Simulation summary

Compound; Theory; Remark; Result
MgSe₀.₁₂₅S₀.₈₇₅–ZnSe heterointerface, (001) orientation, at the in-plane lattice constant of GaAs; HSE06+SOC; -; "ΔE_c (ZnSe relative to MgSe0.125S0.875) -0.528 eV; ΔE_v (MgSe0.125S0.875 relative to ZnSe) -1.39 eV; theoretical band gap E_g of MgSe0.125S0.875 4.23 eV; theoretical band gap E_g of ZnSe 2.32 eV"
GaSb–InSb₀.₅₆₂₅As₀.₄₃₇₅ heterointerface, (110) orientation, at the in-plane lattice constant of GaSb; HSE06+SOC; -; "ΔE_c (InSb0.5625As0.4375 relative to GaSb) -0.519 eV; theoretical band gap E_g of GaSb 0.593 eV"
Al₀.₁₂₅Ga₀.₈₇₅As₀.₂₅Sb₀.₇₅–Ga₀.₃₇₅In₀.₆₂₅As heterointerface, (001) orientation, at the in-plane lattice constant of InP; HSE06+SOC; -; "ΔE_c (Ga0.375In0.625As relative to Al0.125Ga0.875As0.25Sb0.75) -0.765 eV; ΔE_v (Al0.125Ga0.875As0.25Sb0.75 relative to Ga0.375In0.625As) 0.551 eV; theoretical band gap E_g of Al₀.₁₂₅Ga₀.₈₇₅As₀.₂₅Sb₀.₇₅ 0.750 eV; theoretical band gap E_g of Ga0.375In0.625As 0.536 eV"
Ba0.5Pb0.5Zr0.25Hf0.75O3/SrZrO3 on SrZrO3(001); a dielectric-dependent hybrid+SOC; this method failed a lab check: barrier for electrons; ΔE_c (SrZrO₃ relative to Ba₀.₅Pb₀.₅Zr₀.₂₅Hf₀.₇₅O₃) 0.804 eV
Ge₀.₆₂₅Si₀.₃₇₅–Si₀.₃₄₃₇₅Ge₀.₆₂₅Sn₀.₀₃₁₂₅ heterointerface, (001) orientation, at the in-plane lattice constant of Si₀.₃₄₃₇₅Ge₀.₆₂₅Sn₀.₀₃₁₂₅; HSE06+SOC; -; "ΔE_c (Si0.34375Ge0.625Sn0.03125 relative to Ge0.625Si0.375) 0.0806 eV; ΔE_v (Ge0.625Si0.375 relative to Si0.34375Ge0.625Sn0.03125) -0.0516 eV; theoretical band gap E_g of Ge0.625Si0.375 0.850 eV; theoretical band gap E_g of Si₀.₃₄₃₇₅Ge₀.₆₂₅Sn₀.₀₃₁₂₅ 0.879 eV"
CdSe–MgTe₀.₅₆₂₅S₀.₄₃₇₅ heterointerface, (001) orientation, at the in-plane lattice constant of Cd₀.₆₈₇₅Mg₀.₃₁₂₅Se; HSE06+SOC; -; "ΔE_c (MgTe0.5625S0.4375 relative to CdSe) 1.52 eV; ΔE_v (CdSe relative to MgTe0.5625S0.4375) -0.0493 eV; theoretical band gap E_g of CdSe 1.38 eV; theoretical band gap E_g of MgTe0.5625S0.4375 2.84 eV"
SrSn0.75Zr0.25O3–Pb0.5Ba0.5TiO3 heterointerface, (001) orientation, at the in-plane lattice constant of Pb0.5Ba0.5TiO3; a dielectric-dependent hybrid+SOC; this method failed a lab check: barrier for electrons; ΔE_c (Pb0.5Ba0.5TiO3 relative to SrSn0.75Zr0.25O3) -1.54 eV
Ga₀.₄₃₇₅In₀.₅₆₂₅As–In₀.₂₅Al₀.₄₃₇₅Ga₀.₃₁₂₅As₀.₈₁₂₅P₀.₁₈₇₅ heterointerface, (001) orientation, at the in-plane lattice constant of In₀.₃₇₅Al₀.₆₂₅As; HSE06+SOC; -; "ΔE_c (In0.25Al0.4375Ga0.3125As0.8125P0.1875 relative to Ga0.4375In0.5625As) 0.627 eV; ΔE_v (Ga0.4375In0.5625As relative to In0.25Al0.4375Ga0.3125As0.8125P0.1875) 0.309 eV; theoretical band gap E_g of Ga0.4375In0.5625As 0.625 eV; theoretical band gap E_g of In₀.₂₅Al₀.₄₃₇₅Ga₀.₃₁₂₅As₀.₈₁₂₅P₀.₁₈₇₅ 1.56 eV"